First-principles data

Pd5PbGe (P4/mmm) by HSE06 => single-crystal elastic constant C33 213.9 GPa, single-crystal elastic constant C44 62.56 GPa, Poisson's ratio (Voigt–Reuss–Hill average) 0.337, polycrystalline longitudinal sound velocity 4.363 km/s, S-wave velocity of the polycrystalline material 2.162 km/s, Debye characteristic temperature from elastic data 283.7 K
W2RuNi2Si4 (P3m1) by r2SCAN => single-crystal elastic constant C33 292.1 GPa, single-crystal elastic constant C44 77.27 GPa, Poisson's ratio (Voigt–Reuss–Hill average) 0.332, polycrystalline longitudinal sound velocity 5.793 km/s, S-wave velocity of the polycrystalline material 2.906 km/s, Debye characteristic temperature from elastic data 396.1 K
Cu6InSn (P-6m2) by PBEsol => single-crystal elastic constant C33 222.2 GPa, single-crystal elastic constant C44 54.61 GPa, Poisson's ratio (Voigt–Reuss–Hill average) 0.350, polycrystalline longitudinal sound velocity 4.455 km/s, S-wave velocity of the polycrystalline material 2.141 km/s, Debye characteristic temperature from elastic data 299.2 K
ZnSnSe3 (R-3) by PBEsol => single-crystal elastic constant C33 23.65 GPa, single-crystal elastic constant C44 4.69 GPa, Poisson's ratio (Voigt–Reuss–Hill average) 0.308
Ti4SnSiN2 (P-6m2) by PBEsol => single-crystal elastic constant C33 306.8 GPa, single-crystal elastic constant C44 124.7 GPa, Poisson's ratio (Voigt–Reuss–Hill average) 0.271, polycrystalline longitudinal sound velocity 7.130 km/s, S-wave velocity of the polycrystalline material 3.995 km/s, Debye characteristic temperature from elastic data 562.5 K
Lu3TiSn2N2 (P3m1) by r2SCAN => single-crystal elastic constant C33 237.0 GPa, single-crystal elastic constant C44 77.14 GPa, Poisson's ratio (Voigt–Reuss–Hill average) 0.237, polycrystalline longitudinal sound velocity 4.721 km/s, S-wave velocity of the polycrystalline material 2.772 km/s, Debye characteristic temperature from elastic data 350.9 K
Hf6Ga2C (P4/mmm), constrained to the Ti6Ga2C lattice by r2SCAN => single-crystal elastic constant C33 334.6 GPa, single-crystal elastic constant C44 126.4 GPa, Poisson's ratio (Voigt–Reuss–Hill average) 0.301, polycrystalline longitudinal sound velocity 5.323 km/s, S-wave velocity of the polycrystalline material 2.840 km/s, Debye characteristic temperature from elastic data 381.7 K
Mg3Pt4Ga (P4/mmm) by r2SCAN => single-crystal elastic constant C33 179.3 GPa, single-crystal elastic constant C44 80.29 GPa, Poisson's ratio (Voigt–Reuss–Hill average) 0.330, polycrystalline longitudinal sound velocity 4.209 km/s, S-wave velocity of the polycrystalline material 2.123 km/s, Debye characteristic temperature from elastic data 285.4 K
Mg2Pt9Ni (P4/mmm) by PBEsol => single-crystal elastic constant C33 318.3 GPa, single-crystal elastic constant C44 120.4 GPa, Poisson's ratio (Voigt–Reuss–Hill average) 0.322, polycrystalline longitudinal sound velocity 4.490 km/s, S-wave velocity of the polycrystalline material 2.300 km/s, Debye characteristic temperature from elastic data 313.8 K
LiTaO2 (R3m) by LDA => single-crystal elastic constant C33 287.6 GPa, single-crystal elastic constant C44 38.21 GPa, Poisson's ratio (Voigt–Reuss–Hill average) 0.266
WPt3 (R-3m) by PBEsol => single-crystal elastic constant C33 508.6 GPa, single-crystal elastic constant C44 80.85 GPa, Poisson's ratio (Voigt–Reuss–Hill average) 0.370, polycrystalline longitudinal sound velocity 4.372 km/s, S-wave velocity of the polycrystalline material 1.984 km/s, Debye characteristic temperature from elastic data 269.3 K
Rb2K2MgP2 (R-3m), constrained to the Rb2K2CdP2 lattice by r2SCAN => single-crystal elastic constant C33 37.68 GPa, single-crystal elastic constant C44 5.04 GPa, Poisson's ratio (Voigt–Reuss–Hill average) 0.305, polycrystalline longitudinal sound velocity 3.566 km/s, S-wave velocity of the polycrystalline material 1.888 km/s, Debye characteristic temperature from elastic data 186.4 K
Ba4Mg3Zn (P4/mmm) by r2SCAN => single-crystal elastic constant C33 25.55 GPa, single-crystal elastic constant C44 17.60 GPa, Poisson's ratio (Voigt–Reuss–Hill average) 0.230, polycrystalline longitudinal sound velocity 3.053 km/s, S-wave velocity of the polycrystalline material 1.809 km/s, Debye characteristic temperature from elastic data 174.9 K
KTlI2 (R-3m) by LDA => single-crystal elastic constant C33 24.08 GPa, single-crystal elastic constant C44 16.68 GPa, Poisson's ratio (Voigt–Reuss–Hill average) 0.335, polycrystalline longitudinal sound velocity 2.369 km/s, S-wave velocity of the polycrystalline material 1.180 km/s, Debye characteristic temperature from elastic data 115.8 K
Zr2Cu2GeSiSb2 (P-4m2) by PBEsol => single-crystal elastic constant C33 131.8 GPa, single-crystal elastic constant C44 58.38 GPa, Poisson's ratio (Voigt–Reuss–Hill average) 0.292, polycrystalline longitudinal sound velocity 4.998 km/s, S-wave velocity of the polycrystalline material 2.709 km/s, Debye characteristic temperature from elastic data 344.0 K
PbAgTeF (P4/nmm) by r2SCAN => single-crystal elastic constant C33 66.37 GPa, single-crystal elastic constant C44 20.24 GPa, Poisson's ratio (Voigt–Reuss–Hill average) 0.344, polycrystalline longitudinal sound velocity 3.126 km/s, S-wave velocity of the polycrystalline material 1.526 km/s, Debye characteristic temperature from elastic data 180.4 K